Relaxed structures from a DFT study of these cases:
- Al on Si's site with added H near the interface of SiO2 on Si(001)
- Al on Si's site near the interface of SiO2 on Si(001)

They can include metastable forms and reference structures, such as a clean host or a free molecule. Learned potentials proposed many of the starting structures, and made any amorphous part.

A periodic cell (AlH6O86Si165, charge -1), relaxed in r2SCAN:
258
Lattice="12.1738 0 0 0 12.1738 0 -0.3008 0.1299 29.8115" pbc="T T T"
O 0.977 8.328 -0.001
O 5.982 6.07 0.1
Si 9.368 11.25 0.114
O 3.82 1.391 0.207
Si 2.471 8.951 0.408
Si 2.271 0.925 0.542
O 10.431 10.094 0.479
Si 4.494 5.553 0.642
Si 11.738 7.679 0.635
Si 7.124 10.566 0.632
Si 5.298 1.923 0.701
Si 11.919 3.911 0.733
Si 7.468 6.618 0.676
Si 9.571 3.288 0.895
O 9.885 0.313 1.004
Si 2.332 10.983 1.683
Si 3.528 7.341 1.827
Si 6.123 0.081 1.925
Si 1.127 2.436 1.95
Si 7.212 8.589 1.935
Si 10.919 9.433 1.926
Si 8.424 4.968 2.037
Si 12.113 5.87 1.984
Si 4.831 3.737 2.073
Si 9.671 1.397 2.219
Si 4.182 11.562 3.149
Si 5.334 8.01 3.246
Si 0.525 10.417 3.168
Si 2.928 3.142 3.319
Si 1.775 6.642 3.264
Si 9.05 9.092 3.331
Si 7.815 0.69 3.434
Si 11.592 1.782 3.448
Si 6.653 4.287 3.412
Si 10.259 5.556 3.389
Si 1.134 8.55 4.549
Si 3.554 1.222 4.566
Si 6.001 6.18 4.647
Si 4.757 9.806 4.632
Si 10.889 3.678 4.694
Si 2.374 4.918 4.728
Si 8.45 10.961 4.669
Si -0.039 12.111 4.726
Si 7.215 2.485 4.789
Si 9.662 7.344 4.764
Si 1.788 0.61 6.024
Si 5.342 1.841 6.022
Si 4.211 5.531 6.047
Si 11.531 7.971 6.026
Si 2.938 9.157 5.981
Si 6.601 10.373 6.012
Si 10.268 11.553 6.047
Si 9.077 3.071 6.078
Si 0.53 4.306 6.052
Si 7.81 6.737 6.063
Si 9.675 1.223 7.397
Si 1.151 2.455 7.375
Si 4.784 3.677 7.391
Si 8.443 4.901 7.413
Si -0.065 6.135 7.399
Si 3.573 7.355 7.388
Si 7.207 8.564 7.408
Si 10.888 9.757 7.425
Si 2.365 10.968 7.389
Si 5.996 12.203 7.379
Si 7.831 0.641 8.741
Si 11.498 1.849 8.742
Si 4.184 11.583 8.747
Si 2.961 3.085 8.752
Si 6.617 4.271 8.758
Si 10.278 5.522 8.756
Si 1.76 6.725 8.759
Si 5.397 7.941 8.774
Si 9.042 9.148 8.77
Si 0.54 10.391 8.77
Si -0.064 0.054 10.128
Si 3.564 1.248 10.101
Si 7.239 2.46 10.125
Si 10.902 3.68 10.103
Si 2.374 4.901 10.132
Si 5.999 6.087 10.131
Si 9.637 7.314 10.132
Si 1.132 8.546 10.108
Si 4.794 9.779 10.114
Si 8.446 11 10.107
Si 2.974 9.135 11.442
Si 1.753 0.661 11.503
Si 5.392 1.851 11.457
Si 9.069 3.108 11.479
Si 0.552 4.275 11.477
Si 4.186 5.51 11.522
Si 7.822 6.68 11.514
Si 11.474 7.916 11.458
Si 6.622 10.395 11.468
Si 10.27 11.625 11.468
Si 9.691 1.301 12.835
Si -0.056 6.095 12.798
Si 3.564 7.358 12.848
Si 7.217 8.555 12.803
Si 10.858 9.766 12.777
Si 2.34 10.949 12.778
Si 6 12.222 12.832
Si 1.19 2.49 12.91
Si 4.795 3.643 12.859
Si 8.437 4.866 12.938
Si 9.018 9.205 14.127
Si 0.51 10.331 14.119
Si 4.154 11.525 14.138
Si 7.83 0.755 14.164
Si 11.502 1.909 14.238
Si 10.351 5.523 14.186
Si 5.396 7.978 14.156
Si 3.059 2.996 14.317
Si 6.568 4.225 14.286
Al 1.744 6.681 14.321
Si 8.37 11.072 15.435
Si -0.095 12.152 15.439
Si 5.982 6.167 15.499
Si 9.744 7.42 15.46
Si 3.605 1.081 15.616
Si 10.949 3.734 15.647
Si 1.018 8.599 15.637
Si 4.769 9.757 15.563
Si 2.566 4.822 15.697
Si 7.16 2.4 15.756
Si 7.955 6.596 16.65
Si 10.262 11.463 16.741
Si 1.793 0.117 16.823
Si 6.44 10.918 16.777
Si 8.914 3.564 16.889
Si 11.238 8.524 16.944
Si 2.812 9.388 16.859
Si 5.544 1.045 16.998
Si 0.714 4.317 16.975
O 8.316 5.074 17.144
Si 4.364 5.542 17.076
O 10.645 9.989 17.352
O 2.406 10.882 17.401
O 0.398 5.792 17.607
H 4.977 4.413 17.845
H 10.007 0.223 17.871
O 7.835 7.613 17.927
O 1.247 0.808 18.198
O 3.074 8.435 18.191
O 6.899 10.161 18.181
O 0.979 3.391 18.309
O 9.248 3.109 18.436
O 11.337 7.86 18.44
Si 4.152 7.308 18.664
Si 11.719 6.355 18.849
Si 7.032 8.678 18.823
O 10.382 5.477 19.025
O 5.537 8.094 19.009
Si 1.573 2.108 19.08
Si 4.608 1.359 19.197
O 3.19 2.195 19.255
Si 9.684 4.148 19.607
O 4.346 12.036 19.821
O 3.714 6.724 20.15
O 5.618 2.155 20.196
O 0.438 6.331 20.182
O 7.843 8.817 20.216
O 0.799 1.946 20.5
O 10.768 3.409 20.52
O 8.409 4.627 20.455
H 2.146 11.005 20.579
O 6.073 5.725 20.807
Si 3.472 11.396 21.048
O 7.999 1.48 21.08
H 2.413 7.961 21.105
O 8.711 11.153 21.138
O 10.589 0.868 21.162
Si 11.542 2.19 21.207
Si 4.706 6.361 21.395
Si 6.547 2.039 21.51
Si 7.271 4.926 21.533
Si 8.127 9.699 21.537
Si 9.103 0.448 21.656
Si 0.551 6.932 21.668
O 4.218 10.106 21.685
O 1.738 8.019 21.791
O 6.725 3.522 22.137
O 11.333 7.644 22.065
O 3.341 0.348 22.212
O 5.067 7.7 22.217
O 4.006 5.244 22.333
O 6.732 9.817 22.337
O 9.209 9.039 22.522
O 5.86 1.076 22.633
O 0.778 5.66 22.647
Si 5.24 9.261 22.593
O 11.776 2.643 22.745
O 7.779 5.844 22.772
Si 4.336 1.134 23.205
O 3.897 2.684 23.177
O 9.973 4.575 23.212
Si 10.401 8.236 23.226
O 9.012 0.545 23.275
Si 3.879 4.232 23.587
Si 10.999 3.512 23.866
Si 8.957 5.655 23.864
O 9.743 7.041 24.112
Si 1.077 5.301 24.183
O 11.296 9.15 24.23
O 4.98 9.433 24.195
O 2.459 4.499 24.302
O 11.289 0.238 24.465
Si 9.839 0.939 24.595
O 4.248 0.45 24.681
O 5.046 4.508 24.684
O 10.091 2.526 24.767
O -0.091 4.323 24.753
O 1.14 6.667 25.031
O 1.694 11.997 24.96
O 4.805 7.051 25.133
O 8.388 5.114 25.269
Si 5.434 8.507 25.448
O 7.062 8.491 25.6
Si 0.218 12.161 25.606
Si 11.181 9.38 25.838
Si 3.087 12.276 25.755
O 9.057 0.444 25.897
Si 4.946 5.619 25.86
O 9.588 9.429 26.096
O -0.243 10.754 26.303
Si 1.119 7.376 26.48
O 2.263 8.522 26.501
O 0.314 1.322 26.564
O 11.866 8.137 26.641
Si 8.072 9.262 26.616
O 2.911 1.395 26.726
Si 7.75 5.073 26.745
O 3.309 11.005 26.724
O 3.676 5.255 26.769
O 6.28 5.744 26.753
O 7.451 10.748 26.814
O 4.821 8.975 26.877
O 7.459 3.549 27.182
Si 8.274 12.091 27.185
Si 3.325 9.48 27.254
Si 1.56 1.928 27.456
O 1.753 3.549 27.614
O 1.384 6.208 27.592
O 7.268 1.032 27.761
Si 2.478 5.007 27.814
O 8.734 5.872 27.76
O 8.171 8.467 28.018
Si 7.287 2.515 28.405
O 9.324 11.722 28.357
Si 8.741 7.151 28.793
O 3.024 9.384 28.842
O 1.276 1.208 28.881
H -0.158 4.28 29.134
O 5.894 2.615 29.241
H 6.041 10.481 29.197
O 8.566 2.797 29.345
O 3.162 5.156 29.277
O 10.273 7.425 29.32

A periodic cell (AlH6O86Si165, charge -1), relaxed in r2SCAN:
258
Lattice="12.1738 0 0 0 12.1738 0 -0.3008 0.1299 29.8115" pbc="T T T"
O 5.987 6.082 0.093
Si 9.381 11.253 0.115
O 3.823 1.4 0.197
Si 2.476 8.951 0.406
Si 2.276 0.93 0.541
O 10.449 10.102 0.48
Si 4.498 5.562 0.632
Si 11.743 7.681 0.631
Si 7.137 10.575 0.632
Si 5.3 1.934 0.693
Si 11.93 3.921 0.724
Si 7.473 6.633 0.671
Si 9.58 3.3 0.887
O 9.901 0.325 0.991
Si 2.344 10.989 1.677
Si 3.539 7.349 1.825
Si 6.134 0.094 1.916
Si 1.141 2.45 1.942
Si 7.223 8.6 1.934
Si 10.933 9.438 1.925
Si 8.44 4.986 2.027
Si 12.128 5.877 1.98
Si 4.842 3.75 2.064
Si 9.687 1.408 2.207
Si 4.196 11.574 3.14
Si 5.346 8.024 3.242
Si 0.54 10.427 3.164
Si 2.942 3.158 3.311
Si 1.788 6.654 3.261
Si 9.064 9.106 3.327
Si 7.829 0.706 3.421
Si 11.608 1.796 3.437
Si 6.669 4.305 3.398
Si 10.274 5.571 3.382
Si 1.153 8.565 4.546
Si 3.573 1.238 4.553
Si 6.022 6.197 4.639
Si 4.774 9.823 4.626
Si 10.913 3.694 4.683
Si 2.397 4.934 4.723
Si 8.466 10.979 4.658
Si -0.022 12.128 4.715
Si 7.24 2.506 4.771
Si 9.684 7.361 4.758
Si 1.808 0.628 6.01
Si 5.366 1.867 6
Si 0.554 4.323 6.044
Si 4.234 5.55 6.04
Si 11.551 7.991 6.023
Si 2.957 9.177 5.977
Si 6.619 10.394 6.001
Si 10.285 11.574 6.035
Si 9.103 3.09 6.062
Si 7.833 6.755 6.055
Si 6.023 0.063 7.356
Si 9.699 1.247 7.384
Si 1.182 2.473 7.364
Si 4.815 3.697 7.378
Si 8.477 4.918 7.398
Si -0.037 6.153 7.389
Si 3.599 7.376 7.381
Si 7.235 8.587 7.396
Si 10.91 9.785 7.416
Si 2.387 10.994 7.381
Si 7.853 0.67 8.727
Si 11.527 1.867 8.725
Si 2.994 3.106 8.741
Si 6.655 4.286 8.739
Si 10.309 5.537 8.746
Si 4.213 11.632 8.721
Si 1.785 6.746 8.751
Si 5.426 7.968 8.76
Si 9.068 9.176 8.761
Si 0.56 10.422 8.763
Si -0.032 0.09 10.128
Si 3.597 1.281 10.105
Si 7.262 2.481 10.124
Si 10.936 3.69 10.089
Si 2.402 4.918 10.119
Si 6.041 6.104 10.101
Si 9.674 7.338 10.113
Si 1.158 8.575 10.09
Si 4.841 9.836 10.07
Si 8.48 11.038 10.095
Si 11.506 7.936 11.448
Si 3.017 9.212 11.375
Si 6.654 10.445 11.448
Si 1.781 0.712 11.51
Si 5.418 1.885 11.475
Si 9.108 3.109 11.463
Si 0.582 4.279 11.467
Si 4.231 5.527 11.483
Si 7.86 6.702 11.486
Si 10.301 11.661 11.466
Si 3.67 7.438 12.718
Si -0.016 6.101 12.775
Si 7.271 8.598 12.754
Si 10.898 9.798 12.759
Si 2.382 10.993 12.756
Si 6.043 0.081 12.852
Si 9.725 1.323 12.86
Si 4.795 3.681 12.876
Si 8.474 4.872 12.893
Si 1.214 2.526 12.951
Si 10.378 5.516 14.149
Al 1.874 6.765 14.145
Si 5.456 8.034 14.091
Si 9.053 9.243 14.1
Si 0.556 10.368 14.091
Si 4.178 11.572 14.138
Si 7.879 0.766 14.211
Si 6.611 4.241 14.247
Si 11.53 1.912 14.292
Si 3.059 3.071 14.39
Si 6.106 6.23 15.396
Si 9.797 7.428 15.37
Si 1.122 8.601 15.53
Si 4.828 9.786 15.525
Si 8.426 11.069 15.487
Si -0.067 12.132 15.483
Si 3.595 1.107 15.641
Si 2.755 5.079 15.642
Si 10.877 3.747 15.664
Si 7.136 2.426 15.768
Si 8.024 6.658 16.595
O 1.541 5.058 16.757
Si 11.368 8.392 16.813
Si 2.891 9.351 16.803
Si 6.458 10.951 16.788
Si 10.348 11.321 16.809
Si 8.856 3.606 16.892
Si 1.827 12.242 16.859
Si 5.528 1.071 17.018
Si 4.586 5.584 17.02
O 8.33 5.142 17.145
Si 0.234 4.394 17.4
O 10.774 9.823 17.355
O 2.476 10.828 17.371
H 5.166 4.41 17.745
O 7.843 7.708 17.833
H 10.115 12.19 17.994
O 3.156 8.376 18.114
O 11.56 7.51 18.17
O 6.866 10.205 18.212
O 1.296 0.65 18.29
O 0.77 3.17 18.328
O 9.218 3.156 18.434
Si 4.245 7.283 18.636
Si 11.613 6.043 18.841
Si 7.059 8.711 18.812
Si 1.511 1.999 19.129
O 5.589 8.095 19.076
Si 4.552 1.386 19.214
O 3.124 2.216 19.263
O 10.115 5.6 19.297
Si 9.574 4.127 19.689
O 4.292 12.06 19.826
O 0.391 6.165 20.148
O 3.721 6.671 20.083
O 5.549 2.181 20.228
O 7.923 8.822 20.173
O 10.758 3.388 20.485
O 0.757 1.846 20.56
O 8.27 4.396 20.568
H 2.134 10.933 20.565
O 6.025 5.675 20.848
H 2.377 7.827 20.939
Si 3.441 11.37 21.043
O 7.924 1.498 21.124
O 10.508 0.869 21.182
Si 11.492 2.165 21.22
O 8.622 11.171 21.153
Si 4.642 6.318 21.385
Si 8.134 9.677 21.523
Si 6.46 2.024 21.552
Si 7.171 4.852 21.623
Si 0.525 6.845 21.602
O 1.725 7.924 21.644
Si 9.024 0.456 21.685
O 4.243 10.11 21.667
O 11.338 7.604 22.024
O 3.259 0.304 22.221
O 4.969 7.661 22.212
O 6.577 3.481 22.26
O 3.92 5.204 22.311
O 6.737 9.686 22.321
O 9.262 9.069 22.487
O 5.78 1.005 22.624
O 0.759 5.624 22.643
Si 5.218 9.214 22.575
O 11.729 2.638 22.751
O 7.721 5.809 22.81
Si 4.262 1.09 23.207
O 3.836 2.644 23.184
O 9.945 4.574 23.195
Si 10.423 8.22 23.187
O 8.955 0.54 23.304
Si 3.828 4.198 23.578
Si 10.961 3.513 23.869
Si 8.939 5.653 23.863
O 9.723 7.045 24.069
Si 1.048 5.284 24.184
O 11.32 9.115 24.207
O 4.967 9.411 24.176
O 2.419 4.465 24.316
O 11.253 0.248 24.47
Si 9.803 0.945 24.607
O 4.207 0.415 24.685
O 5.008 4.495 24.658
O 10.046 2.534 24.77
O -0.134 4.324 24.759
O 1.125 6.655 25.022
O 1.657 11.991 24.962
O 4.794 7.037 25.13
O 8.414 5.12 25.285
Si 5.42 8.495 25.436
O 7.047 8.481 25.592
Si 0.182 12.159 25.608
Si 4.93 5.597 25.843
Si 11.172 9.361 25.811
Si 3.048 12.26 25.762
O 9.037 0.456 25.917
O 9.574 9.416 26.044
O 11.901 10.742 26.289
Si 1.103 7.362 26.472
O 2.248 8.506 26.499
O 0.287 1.314 26.575
O 11.849 8.125 26.632
Si 8.068 9.253 26.595
O 2.885 1.386 26.724
Si 7.747 5.058 26.746
O 6.27 5.709 26.73
O 3.269 10.993 26.733
O 3.665 5.238 26.762
O 7.448 10.737 26.809
O 4.806 8.975 26.86
O 7.468 3.527 27.169
Si 3.31 9.465 27.249
Si 8.262 12.08 27.197
Si 1.539 1.922 27.459
O 1.741 3.541 27.62
O 1.371 6.195 27.585
O 7.259 1.015 27.792
Si 2.469 5 27.811
O 8.715 5.857 27.778
O 8.188 8.461 27.996
Si 7.289 2.511 28.406
O 9.326 11.706 28.354
Si 8.744 7.151 28.79
O 3.029 9.366 28.84
O 1.267 1.202 28.887
H -0.15 4.297 29.126
O 5.894 2.631 29.235
H 6.059 10.486 29.193
O 8.567 2.804 29.343
O 3.162 5.164 29.27
O 10.275 7.423 29.319
O 0.679 8.462 29.807

A periodic cell (AlH6O86Si165, net moment 1 μB), relaxed in r2SCAN:
258
Lattice="12.1738 0 0 0 12.1738 0 -0.3008 0.1299 29.8115" pbc="T T T"
O 0.974 8.328 0.001
O 5.978 6.07 0.102
Si 9.366 11.25 0.111
O 3.816 1.39 0.211
Si 2.469 8.951 0.404
Si 2.265 0.926 0.537
O 10.425 10.089 0.477
Si 4.489 5.553 0.638
Si 11.735 7.677 0.631
Si 7.121 10.567 0.627
Si 5.294 1.924 0.697
Si 11.914 3.911 0.729
Si 7.466 6.618 0.67
Si 9.565 3.285 0.891
O 9.887 0.305 1.012
Si 2.327 10.984 1.68
Si 3.524 7.341 1.825
Si 6.119 0.08 1.921
Si 1.121 2.436 1.947
Si 7.208 8.589 1.931
Si 10.914 9.432 1.922
Si 8.42 4.967 2.033
Si 12.109 5.869 1.983
Si 4.826 3.737 2.071
Si 9.667 1.396 2.216
Si 4.177 11.562 3.143
Si 5.331 8.011 3.241
Si 0.52 10.417 3.163
Si 2.924 3.142 3.315
Si 1.771 6.642 3.26
Si 9.044 9.093 3.328
Si 7.809 0.69 3.431
Si 11.588 1.784 3.446
Si 6.649 4.286 3.408
Si 10.254 5.555 3.385
Si 1.129 8.55 4.544
Si 3.55 1.221 4.561
Si 5.997 6.18 4.642
Si 4.753 9.807 4.627
Si 10.883 3.679 4.691
Si 2.369 4.918 4.724
Si 8.444 10.961 4.666
Si -0.045 12.111 4.721
Si 7.21 2.484 4.785
Si 9.656 7.345 4.759
Si 1.783 0.61 6.017
Si 5.337 1.84 6.018
Si 0.525 4.306 6.048
Si 4.207 5.53 6.041
Si 11.525 7.972 6.02
Si 2.933 9.158 5.974
Si 6.593 10.374 6.008
Si 10.262 11.555 6.043
Si 9.073 3.071 6.074
Si 7.805 6.737 6.059
Si 9.67 1.225 7.395
Si 1.146 2.454 7.368
Si 4.78 3.676 7.384
Si 8.438 4.901 7.407
Si -0.071 6.136 7.392
Si 3.569 7.354 7.379
Si 7.201 8.565 7.403
Si 10.881 9.759 7.418
Si 2.36 10.969 7.381
Si 5.989 12.203 7.376
Si 7.823 0.642 8.738
Si 11.494 1.85 8.738
Si 2.959 3.079 8.743
Si 4.175 11.584 8.743
Si 6.614 4.268 8.752
Si 10.274 5.522 8.751
Si 1.756 6.724 8.75
Si 5.39 7.94 8.771
Si 9.033 9.152 8.764
Si 0.531 10.396 8.76
Si -0.071 0.055 10.123
Si 3.559 1.248 10.1
Si 7.236 2.461 10.123
Si 10.899 3.682 10.098
Si 2.372 4.896 10.115
Si 5.998 6.085 10.121
Si 9.626 7.315 10.121
Si 1.125 8.55 10.089
Si 4.787 9.779 10.108
Si 8.436 11.001 10.104
Si 11.465 7.929 11.446
Si 2.955 9.138 11.438
Si 1.745 0.662 11.499
Si 5.391 1.849 11.454
Si 9.072 3.107 11.476
Si 0.56 4.271 11.472
Si 4.187 5.494 11.513
Si 7.818 6.68 11.517
Si 6.607 10.397 11.468
Si 10.257 11.632 11.463
Si 9.686 1.303 12.836
Si -0.054 6.106 12.766
Si 3.559 7.347 12.813
Si 7.191 8.551 12.796
Si 10.838 9.771 12.766
Si 2.327 10.95 12.778
Si 5.992 12.224 12.834
Si 1.191 2.489 12.912
Si 4.802 3.639 12.86
Si 8.45 4.867 12.932
Si 8.997 9.206 14.129
Si 0.485 10.338 14.12
Si 4.14 11.526 14.138
Si 7.824 0.755 14.164
Si 11.5 1.913 14.236
Si 10.376 5.53 14.203
Si 5.37 7.969 14.176
Si 3.066 2.991 14.321
Si 6.583 4.222 14.292
Al 1.742 6.672 14.338
Si 8.358 11.071 15.436
Si -0.108 12.159 15.446
Si 5.98 6.157 15.498
Si 9.743 7.426 15.45
Si 3.6 1.076 15.625
Si 1.001 8.596 15.62
Si 4.755 9.763 15.564
Si 10.955 3.733 15.654
Si 2.579 4.82 15.7
Si 7.16 2.394 15.764
Si 7.956 6.598 16.661
Si 10.247 11.47 16.749
Si 1.782 0.118 16.832
Si 6.43 10.923 16.787
Si 8.914 3.562 16.899
Si 2.798 9.38 16.869
Si 5.539 1.046 17.011
Si 0.719 4.324 16.988
Si 11.227 8.531 16.961
O 8.316 5.075 17.137
Si 4.373 5.535 17.093
O 10.643 9.997 17.356
O 2.375 10.869 17.399
O 0.402 5.803 17.607
H 4.979 4.395 17.847
H 9.983 0.228 17.878
O 7.834 7.621 17.925
O 1.241 0.814 18.201
O 3.064 8.418 18.184
O 6.896 10.164 18.182
O 0.989 3.396 18.312
O 9.25 3.111 18.44
O 11.331 7.86 18.444
Si 4.15 7.304 18.677
Si 7.029 8.684 18.831
Si 11.721 6.355 18.859
O 10.387 5.472 19.015
O 5.532 8.1 18.996
Si 1.574 2.11 19.091
Si 4.605 1.355 19.213
O 3.191 2.196 19.253
Si 9.687 4.149 19.616
O 4.336 12.029 19.818
O 5.62 2.15 20.2
O 0.443 6.337 20.185
O 3.715 6.724 20.157
O 7.842 8.819 20.218
O 0.801 1.95 20.505
O 10.775 3.411 20.52
O 8.409 4.635 20.451
H 2.139 11.007 20.588
O 6.072 5.723 20.805
O 8 1.478 21.075
H 2.419 7.968 21.127
O 8.715 11.152 21.136
Si 3.467 11.392 21.057
O 10.59 0.87 21.158
Si 11.542 2.19 21.216
Si 4.708 6.358 21.406
Si 6.552 2.036 21.517
Si 7.272 4.928 21.535
Si 8.126 9.702 21.543
Si 9.105 0.448 21.657
Si 0.551 6.936 21.677
O 4.212 10.099 21.684
O 1.733 8.027 21.8
O 6.73 3.522 22.135
O 11.329 7.644 22.062
O 3.347 0.35 22.213
O 5.072 7.701 22.217
O 4.005 5.243 22.338
O 6.727 9.825 22.331
O 9.204 9.036 22.524
O 5.864 1.074 22.636
O 0.778 5.661 22.649
Si 5.239 9.262 22.597
O 11.774 2.644 22.751
O 7.779 5.848 22.771
Si 4.34 1.135 23.212
O 3.901 2.684 23.176
O 9.968 4.573 23.212
Si 10.4 8.236 23.228
O 9.012 0.547 23.273
Si 3.877 4.229 23.593
Si 10.995 3.513 23.873
Si 8.956 5.655 23.866
O 9.744 7.039 24.114
Si 1.075 5.301 24.187
O 11.296 9.15 24.229
O 4.98 9.434 24.197
O 2.455 4.493 24.303
O 11.287 0.238 24.464
Si 9.838 0.939 24.597
O 4.249 0.45 24.685
O 5.044 4.508 24.689
O 10.087 2.526 24.772
O -0.096 4.327 24.757
O 1.142 6.667 25.032
O 1.694 11.998 24.96
O 4.805 7.051 25.133
O 8.382 5.115 25.268
Si 5.434 8.506 25.45
O 7.062 8.49 25.6
Si 0.217 12.162 25.604
Si 11.181 9.381 25.837
Si 3.085 12.277 25.758
O 9.051 0.442 25.895
Si 4.944 5.62 25.863
O 9.587 9.431 26.094
O -0.243 10.755 26.303
Si 1.117 7.378 26.48
O 2.261 8.523 26.503
O 0.311 1.323 26.562
O 11.863 8.138 26.641
Si 8.072 9.261 26.615
O 2.909 1.397 26.728
Si 7.746 5.072 26.744
O 3.308 11.007 26.728
O 3.672 5.259 26.771
O 6.278 5.744 26.758
O 7.448 10.745 26.818
O 4.82 8.975 26.879
O 7.456 3.547 27.18
Si 8.27 12.09 27.184
Si 3.325 9.481 27.253
Si 1.556 1.931 27.452
O 1.748 3.551 27.614
O 1.379 6.21 27.595
O 7.261 1.029 27.762
Si 2.472 5.009 27.813
O 8.732 5.867 27.761
O 8.171 8.465 28.017
Si 7.282 2.513 28.401
O 9.322 11.727 28.357
Si 8.74 7.148 28.788
O 3.024 9.385 28.844
O 1.271 1.212 28.88
H -0.159 4.281 29.132
O 5.89 2.616 29.24
H 6.034 10.48 29.195
O 8.56 2.792 29.345
O 3.156 5.155 29.278
O 10.271 7.42 29.321
